Formula	Symmetry	Case	Functional	Density of states within about 0.4 eV of the Fermi level [states/eV per atom]
1T-NbS2	-	at a (0001) biaxial strain of +1%	LDA	0.518
Al2CuRu	P4/mmm	Cd dopant on an Al site (CdAl), substitution level 1/16	rSCAN	0.363